PET-OMAD-S+D3(BJ) (machine-learned potential) run on tetragonal NbTaO₅ (space group I4mm, No. 107) finished: V/N = 18.7 Å3/atom